According to PBEsol+SOC, C15 LaMg2 has a N(E) within ~0.2 eV of E_F of 1.010 states/eV per atom.
At the r2SCANh level, LiGaGeSeS3 (P1) shows a computed lowest direct band-gap energy E_dir of 3.721 eV.
At the Stillinger-Weber (force field) level, ZnHg5S2Te4 (P3m1) shows a volume of 29.7 Å3/atom.
According to TM, Ni2InSb (P-6m2) has an E_form of -0.23 eV atom⁻¹.
At the DFT (r2SCAN) level, BeMg3SeTeS2 (Cm) shows an E_form of -1.29 eV atom⁻¹.
According to AM05, MgSc2SnO6 (R3) has an electron effective mass m* of 0.56 mₑ.
According to hybrid DFT (HSE06), LiTi2Ir3 (P4/mmm) (remark: without LO-TO splitting) has a maximum zone-center phonon frequency (no LO-TO splitting) of 561 cm-1.
At the SevenNet-l3i5 (machine-learned potential) level, Ni4SnSiO8 (F-43m) (external pressure of 8 GPa) shows a volume of 10.0 Å3/atom.